Computed values

formula, case, theory, remark, min. Mo-O bond distance [Å], maximum bond distance r_max(Mo–O) [Å], min. Mo-Mo bond distance [Å], Mo-Mo bond length (max) [Å], Mo–O bond length to the adsorbate [Å]
O(2×1)/Mo(110) with threefold-hollow adsorption at θ_O = 0.5, "surface Mo atom (bonded to 2 O and 10 Mo, and to O of the adsorbate; 1.1 Å below the adsorbate-free surface's top heavy atom; one of 2 alike) beside reacted H2O2 (split into 2 × OH (on Mo)), coverage 0.89 × 10¹⁴ cm⁻²", r2SCAN+rVV10, other products may be lower, 2.04, 2.07, 2.69, 3.17, 2.22